Formula; Symmetry; Method; Density of states within about 0.2 eV of the Fermi level [states/eV per atom]; Mean Fermi velocity [10⁵ m/s]; Shear modulus (Hill average) [GPa]; Young's modulus (Hill average) [GPa]; Elastic constant C11 [GPa]; Elastic constant C12 [GPa]
ordered Ta0.5Nb0.5C; R-3m, rhombohedral; DFT-PBEsol; 0.336; 7.686; 226.2; 553.1; 620.8; 166.3